Formula; System; Functional; Remark; A_iso(⁴⁷Ti) [MHz]; ⁴⁷Ti anisotropic hyperfine coupling b (A∥ = a + 2b) [MHz]
rutile (TiO2); Os at the Ti position, charge 0, spin 1, about D2h symmetry, nucleus: Ti with 6 O at 1.92 to 1.97 Å, 3.59 Å from the atom with the most spin, mean of 4 alike; PBEsol on HSE06 geometries; hardly checked against measurements for such a metal; 0.47; 0.12